First-principles data

With r²SCAN, we obtain for AlInGa2N2As2 in Pm, No. 6 a mean distance from In to its 2 nearest neighbours of 2.179 Å and a mean distance from Al to its 2 nearest neighbours of 2.035 Å.